DFT results

DFT (PBEsol) run on ordered Sn0.5Ge0.5C2 in P3m1, trigonal finished: N(E) within ~0.4 eV of EF = 0.175 states/eV per atom
r2SCAN meta-GGA run on BiAu4Ca4Sb3 in P-43m, cubic finished: N(E) within ~0.4 eV of EF = 0.076 states/eV per atom
r2SCAN meta-GGA run on SrPb5Si2Cl4 in C2/m finished: N(E) within ~0.4 eV of EF = 0.165 states/eV per atom, highest Γ-point phonon frequency of the simulation cell = 311.6 1/cm
MS-B86bl run on NiCuMoTi3 in I4/mmm, tetragonal finished: N(E) within ~0.4 eV of EF = 1.063 states/eV per atom
vdW-DF-cx run on Zn4Au4InMgBa2 in C2/m, monoclinic finished: N(E) within ~0.4 eV of EF = 0.438 states/eV per atom
r2SCAN-L run on GaB2 in P6/mmm, hexagonal finished: N(E) within ~0.4 eV of EF = 0.170 states/eV per atom
HSE06 hybrid DFT run on InAu in P4/nmm, tetragonal finished: N(E) within ~0.4 eV of EF = 0.260 states/eV per atom
DFT (PBEsol) run on ordered V5In0.5Ga0.5 in C2/m, monoclinic finished: N(E) within ~0.4 eV of EF = 0.979 states/eV per atom